DFT results

We ran r2SCAN on a Ga atom (bonded to 5 O; to 4 O without the defect; 2.64 Å from the defect) at interstitial H (charge -1; as a hydroxyl; nearest metals Ga at 2.5 Å, Ga at 2.6 Å, In at 2.8 Å, Ga at 3.1 Å and Ga at 3.1 Å) in amorphous In-Ga-Zn oxide (In:Ga:Zn = 2:1:1) (remark: such values missed their lab check; a learned potential made the glass; it may ionize in a larger cell; metals trap two of the electrons, and in HSE06 such forms are almost never as stable as charge +1; includes a lasting rearrangement of the glass) and found that its quadrupole coupling C_Q of ⁷¹Ga is -24.9 MHz and its field-gradient asymmetry η is 0.32.